Calculated properties

| compound | system | theory | remark | result |
|---|---|---|---|---|
| gas-phase abstraction reaction of Ga(CH3)3 with NH2 to give Ga(CH2)(CH3)2 and NH3 | - | transition-state theory with Eckart tunneling on ωB97M-V//ωB97X-D3(BJ) | - | log10 of the reaction probability per collision (100 °C, high-pressure limit) -6.6; log10 of the reaction probability per collision (200 °C, high-pressure limit) -6.1; log10 of the reaction probability per collision (300 °C, high-pressure limit) -5.8; log10 of the reaction probability per collision (400 °C, high-pressure limit) -5.5 |
| the gas-phase silylation ReF6 + Si2Cl6 → Re(SiCl3)F5 + SiCl3F | - | transition-state theory with Eckart tunneling on ωB97M-V//ωB97X-D3(BJ) | not checked against measurements; strong spin-orbit coupling is left out | log10 of the reaction probability per collision (100 °C, high-pressure limit) -38.8; log10 of the reaction probability per collision (200 °C, high-pressure limit) -31.9; log10 of the reaction probability per collision (300 °C, high-pressure limit) -27.3; log10 of the reaction probability per collision (400 °C, high-pressure limit) -24.1 |
| formation of RhH(C2H5)I(CO)3 from RhH(CO)3 and CH3CH2I by gas-phase oxidative addition | - | transition-state theory with Eckart tunneling on ωB97M-V//ωB97X-D3(BJ) | this method missed its lab check on rates; may be far slower at low pressure; backside and radical paths weren't searched | log10 of the reaction probability per collision (100 °C, high-pressure limit) -22.4; log10 of the reaction probability per collision (200 °C, high-pressure limit) -18.9; log10 of the reaction probability per collision (300 °C, high-pressure limit) -16.6; log10 of the reaction probability per collision (400 °C, high-pressure limit) -15.0 |
| the gas-phase oxidative addition Mo(CH2CHCHCH2)2 + CH4 → MoH(CH2CHCHCH2)2(CH3) | - | transition-state theory with Eckart tunneling on ωB97M-V//ωB97X-D3(BJ) | this method missed its lab check on rates; one step's saddle wasn't found in DFT; needs a change of spin, so may be far slower; another path, which needs no crossing of spins, may set the rate; may be far slower at low pressure | log10 of the reaction probability per collision (100 °C, singlet path, high-pressure limit) -7.6; log10 of the reaction probability per collision (200 °C, singlet path, high-pressure limit) -7.1; log10 of the reaction probability per collision (300 °C, singlet path, high-pressure limit) -6.7; log10 of the reaction probability per collision (400 °C, singlet path, high-pressure limit) -6.4 |
| protolytic ligand exchange Sn(N(CH3)2)4 + N2H4 → Sn(N(CH3)2)3(NH2NH) + HN(CH3)2 in the gas phase | - | transition-state theory with Eckart tunneling on ωB97M-V//ωB97X-D3(BJ) | this method missed its lab check on rates | log10 of the reaction probability per collision (100 °C, high-pressure limit) -10.1; log10 of the reaction probability per collision (200 °C, high-pressure limit) -9.1; log10 of the reaction probability per collision (300 °C, high-pressure limit) -8.4; log10 of the reaction probability per collision (400 °C, high-pressure limit) -7.9 |
| the gas-phase ligand exchange PtF6 + Ga(CH3)3 → Pt(CH3)F5 + Ga(CH3)2F | - | transition-state theory with Eckart tunneling on ωB97M-V//ωB97X-D3(BJ) | not checked against measurements; in ωB97M-V at 300 °C it's limited by collisions, so only an upper bound; a far lower saddle may exist; overstated, as the saddle lies below the reactants; strong spin-orbit coupling is left out | log10 of the reaction probability per collision (100 °C, high-pressure limit) 0.0; log10 of the reaction probability per collision (200 °C, high-pressure limit) 0.0; log10 of the reaction probability per collision (300 °C, high-pressure limit) 0.0; log10 of the reaction probability per collision (400 °C, high-pressure limit) 0.0 |
| the gas-phase protolysis MoO2Cl2 + CH3SH → MoO2(CH3S)Cl + HCl | - | transition-state theory with Eckart tunneling on ωB97M-V//ωB97X-D3(BJ) | this method missed its lab check on rates | log10 of the reaction probability per collision (100 °C, high-pressure limit) -13.6; log10 of the reaction probability per collision (200 °C, high-pressure limit) -11.8; log10 of the reaction probability per collision (300 °C, high-pressure limit) -10.6; log10 of the reaction probability per collision (400 °C, high-pressure limit) -9.8 |
| bimolecular gas-phase exchange ReF6 + BH3 → ReHF5 + BH2F | - | transition-state theory with Eckart tunneling on ωB97M-V//ωB97X-D3(BJ) | not checked against measurements; strong spin-orbit coupling is left out | log10 of the reaction probability per collision (100 °C, high-pressure limit) -8.1; log10 of the reaction probability per collision (200 °C, high-pressure limit) -7.1; log10 of the reaction probability per collision (300 °C, high-pressure limit) -6.5; log10 of the reaction probability per collision (400 °C, high-pressure limit) -6.0 |
| the gas-phase ligand exchange WH3Br2 + SiH4 → WH4Br + SiH3Br | - | transition-state theory with Eckart tunneling on ωB97M-V//ωB97X-D3(BJ) | not checked against measurements; strong spin-orbit coupling is left out | log10 of the reaction probability per collision (100 °C, high-pressure limit) -14.0; log10 of the reaction probability per collision (200 °C, high-pressure limit) -12.0; log10 of the reaction probability per collision (300 °C, high-pressure limit) -10.7; log10 of the reaction probability per collision (400 °C, high-pressure limit) -9.7 |
| the gas-phase protolysis Rh(MeCp)(chd) + CH3CH2OH → Rh(CH3CH2O)(chd) + MeCpH | MeCpH: 1-methylcyclopentadiene, chd: 1,3-cyclohexadiene | transition-state theory with Eckart tunneling on ωB97M-V//ωB97X-D3(BJ) | this method missed its lab check on rates | log10 of the reaction probability per collision (100 °C, high-pressure limit) -24.5; log10 of the reaction probability per collision (200 °C, high-pressure limit) -20.6; log10 of the reaction probability per collision (300 °C, high-pressure limit) -18.0; log10 of the reaction probability per collision (400 °C, high-pressure limit) -16.2 |
| insertion reaction SiH(CH3)3 + GeH2 → CH3Si(CH3)2GeH3 in the gas phase | - | transition-state theory with Eckart tunneling on ωB97M-V//ωB97X-D3(BJ) | this method missed its lab check on rates; a lower saddle may exist; overstated, as the saddle lies below the reactants; may be far slower at low pressure | log10 of the reaction probability per collision (100 °C, high-pressure limit) -0.9; log10 of the reaction probability per collision (200 °C, high-pressure limit) -1.5; log10 of the reaction probability per collision (300 °C, high-pressure limit) -1.9; log10 of the reaction probability per collision (400 °C, high-pressure limit) -2.2 |
| the gas-phase oxidative addition Rh(Me-amd)(CO)2 + CH4 → RhH(Me-amd)(CH3)(CO)2 | Me-amd: N,N'-dimethylacetamidinate | transition-state theory with Eckart tunneling on ωB97M-V//ωB97X-D3(BJ) | this method missed its lab check on rates; may be far slower at low pressure | log10 of the reaction probability per collision (100 °C, high-pressure limit) -26.1; log10 of the reaction probability per collision (200 °C, high-pressure limit) -21.4; log10 of the reaction probability per collision (300 °C, high-pressure limit) -18.3; log10 of the reaction probability per collision (400 °C, high-pressure limit) -16.0 |
| the gas-phase protolysis Ti(OH)2Br2 + H2O → Ti(OH)3Br + HBr | - | transition-state theory with Eckart tunneling on ωB97M-V//ωB97X-D3(BJ) | this method missed its lab check on rates | log10 of the reaction probability per collision (100 °C, high-pressure limit) -7.7; log10 of the reaction probability per collision (200 °C, high-pressure limit) -7.0; log10 of the reaction probability per collision (300 °C, high-pressure limit) -6.6; log10 of the reaction probability per collision (400 °C, high-pressure limit) -6.2 |
| gas-phase proton-transfer reaction NbF2I3 + HI → NbFI4 + HF | - | transition-state theory with Eckart tunneling on ωB97M-V//ωB97X-D3(BJ) | this method missed its lab check on rates | log10 of the reaction probability per collision (100 °C, high-pressure limit) -13.0; log10 of the reaction probability per collision (200 °C, high-pressure limit) -11.1; log10 of the reaction probability per collision (300 °C, high-pressure limit) -9.9; log10 of the reaction probability per collision (400 °C, high-pressure limit) -9.0 |